With r2SCAN on r2SCAN+rVV10 geometries, we obtain for a Cl atom (bonded to Hf, and to Co of the surface; one of 2 alike) of intact adsorbed HfCl4 on bare Co(0001) (coverage 1.19 per nm²) a ground-state q_Bader(Cl) of -0.64 e, a final-state Bader charge of Cl, including the core-hole charge of -0.03 e and a gain in QTAIM electron population of the adsorbate due to the core hole (exaggerates the charge transfer) of 0.61.
With r²SCAN, we obtain for an extra Cl atom in amorphous Ta2N (in one cell, at the most stable site, with nearby atoms Ta 2.44, Ta 2.46, Ta 2.50, Ta 2.72 Å away) (remark: a learned potential made the glass) a QTAIM charge on Cl of -0.83 e, an estimated chlorine partial volume v_Cl of 13.6 Å³ and a largest displacement of any host atom (here N) of 0.69 Å.
Calculations on a Cl atom (in ClMoO2; bonded to Mo) of the adsorbed product of the step MoO2Cl2 → MoO2Cl* + Cl* on bare (110) face of GaAs (adsorption density 0.74 nm⁻²) with r2SCAN on r2SCAN+rVV10 geometries (remark: the product may have lower forms; less sure, as electrons probably drifted into a level that the hole pulls down) yield a final-state Bader charge of Cl, including the core-hole charge of 0.11 e and a gain in QTAIM electron population of the adsorbate due to the core hole (exaggerates the charge transfer) of 0.57.
With r2SCAN on r2SCAN+rVV10 geometries, we obtain for a Cl atom (in Cl4Si2; bonded to Si; one of 2 alike) of reacted Si2Cl6 (split into Cl4Si2 (on Ni and Si) and 2 × Cl (on Si)) on pristine (010) facet of Pnma NiSi (smallest lattice constant b) (adsorption density 0.89 nm⁻²) (remark: the thin slab distorts; the surface is metastable, as it has a lower form; other products may be lower) a ground-state q_Bader(Cl) of -0.74 e, a final-state Bader charge of Cl, including the core-hole charge of -0.05 e, a gain in QTAIM electron population of the adsorbate due to the core hole (exaggerates the charge transfer) of 0.85 and a range of initial-state Cl 2p3/2 core-level shifts among like atoms (max − min) of 0.33 eV.
Calculations on a Cl atom (in BCl2; bonded to B) of reacted BCl3 (split into BCl2 (on Co and Si) and Cl (on Co and Si)) on bare CoSi2(111), ending in a Si-Co-Si trilayer (coverage 0.91 per nm²) with r2SCAN on r2SCAN+rVV10 geometries (remark: other products may be lower) yield a ground-state q_Bader(Cl) of -0.71 e, a final-state Bader charge of Cl, including the core-hole charge of -0.06 e and a gain in QTAIM electron population of the adsorbate due to the core hole (exaggerates the charge transfer) of 0.67.
With r2SCAN on r2SCAN+rVV10 geometries, we obtain for a surface Cl atom (bonded to Si of the adsorbate; 3.6 Å above the adsorbate-free surface's top heavy atom) beside reacted Si2H6 (split into ClH3Si (with Cl from the slab, with no bond to the surface) and SiH3 (on Si)) on Si(100)-(2×1), with one Cl on each dimer atom (coverage 0.85 per nm²) (remark: other products may be lower) a ground-state q_Bader(Cl) of -0.77 e and a final-state Bader charge of Cl, including the core-hole charge of 0.04 e.
Calculations on a Cl atom (bonded to Al; accepting 2 H bonds from O; one of 2 alike) of intact adsorbed AlMeCl2 on hydroxylated α-Al2O3(0001) slab carrying 15.3 bridging OH groups per square nanometer of surface (adsorption density 0.73 nm⁻²) with r2SCAN on r2SCAN+rVV10 geometries yield a ground-state q_Bader(Cl) of -0.81 e, a final-state Bader charge of Cl, including the core-hole charge of 0.01 e, a gain in QTAIM electron population of the adsorbate due to the core hole (exaggerates the charge transfer) of 0.11 and a range of initial-state Cl 2p3/2 core-level shifts among like atoms (max − min) of 0.13 eV.
Calculations on a Cl atom (bonded to P; one of 2 alike) of intact adsorbed PCl3 on bare (110) face of RuAl (adsorption density 1.00 nm⁻²) with r2SCAN on r2SCAN+rVV10 geometries (remark: at best metastable, as a reacted form is lower) yield a ground-state q_Bader(Cl) of -0.54 e, a final-state Bader charge of Cl, including the core-hole charge of 0.03 e and a gain in QTAIM electron population of the adsorbate due to the core hole (exaggerates the charge transfer) of 0.73.
Calculations on a Cl atom (in Cl3OW; bonded to W) of reacted WOCl4 (split into Cl3OW (on Ir) and Cl (on Ir)) on bare Ir(111) (coverage 0.98 per nm²) with r2SCAN on r2SCAN+rVV10 geometries (remark: other products may be lower; a charge-transfer final state, so the main line may lie higher) yield a final-state Bader charge of Cl, including the core-hole charge of 0.04 e and a gain in QTAIM electron population of the adsorbate due to the core hole (exaggerates the charge transfer) of 0.82.
With r2SCAN on r2SCAN+rVV10 geometries, we obtain for a Cl atom (bonded to Si; one of 4 alike) of gaseous silicon tetrachloride (SiCl4) (single molecule in vacuum) a ground-state q_Bader(Cl) of -0.73 e and a final-state Bader charge of Cl, including the core-hole charge of 0.05 e.
Calculations on a Cl atom (bonded to Mo) of intact adsorbed MoOCl4 on bare NiAl(110) (coverage 1.08 per nm²) with r2SCAN on r2SCAN+rVV10 geometries (remark: may be in another magnetic state; at best metastable, as a reacted form is lower) yield a ground-state q_Bader(Cl) of -0.47 e.
With r2SCAN on r2SCAN+rVV10 geometries, we obtain for a Cl atom (in ClMoO2; bonded to Mo, and to Ti of the surface) of the adsorbed product of the step MoO2Cl2 → MoO2Cl* + Cl* on bare anatase TiO2(101) (coverage 0.86 per nm²) (remark: the product may have lower forms) a ground-state q_Bader(Cl) of -0.50 e, a final-state Bader charge of Cl, including the core-hole charge of 0.11 e and a gain in QTAIM electron population of the adsorbate due to the core hole (exaggerates the charge transfer) of 0.25.
With r2SCAN on r2SCAN+rVV10 geometries, we obtain for a Cl atom (in ClH2Si; bonded to Si, and to Al of the surface) of reacted SiH2Cl2 (split into ClH2Si (on Al and N) and Cl (on Al)) on bare AlN(10-10) (coverage 1.08 per nm²) (remark: other products may be lower) a ground-state q_Bader(Cl) of -0.81 e, a final-state Bader charge of Cl, including the core-hole charge of -0.05 e and a gain in QTAIM electron population of the adsorbate due to the core hole (exaggerates the charge transfer) of 0.18.
Calculations on a Cl atom (in Cl3Ti; bonded to Ti) of reacted TiCl4 (split into Cl3Ti (on O and Ru) and Cl (on Ru)) on O(2×2)/Ru(0001) surface with hcp-site O at 1/4 ML coverage (adsorption density 0.99 nm⁻²) with r2SCAN on r2SCAN+rVV10 geometries (remark: other products may be lower) yield a ground-state q_Bader(Cl) of -0.55 e, a final-state Bader charge of Cl, including the core-hole charge of 0.04 e and a gain in QTAIM electron population of the adsorbate due to the core hole (exaggerates the charge transfer) of 0.75.
Calculations on the Vac_Si-Cl_C associate in 4H-carborundum in P63mc, no. 186 (4H polytype, charge -1, on the Si site with 4 C at 1.88 to 1.89 Å and the C site with 4 Si at 1.88 to 1.90 Å, atom: Cl with 3 Si at 2.26 to 2.30 Å, part of the defect) with r²SCAN yield a Cl Bader charge q (ground state) of -0.87 e.
With r2SCAN on r2SCAN+rVV10 geometries, we obtain for a Cl atom (in Cl2Hf; bonded to Hf) of the adsorbed product of the step O-H* + O-HfCl3* → (O)2HfCl2* + HCl (earlier: HfCl4 binds at O-H and loses Cl as HCl) on hydroxylated monoclinic HfO2(-111), with 2.3 terminal OH and 2.3 bridging OH per nm² (coverage 0.76 per nm²) (remark: the product may have lower forms) a ground-state q_Bader(Cl) of -0.65 e, a final-state Bader charge of Cl, including the core-hole charge of 0.10 e and a gain in QTAIM electron population of the adsorbate due to the core hole (exaggerates the charge transfer) of 0.23.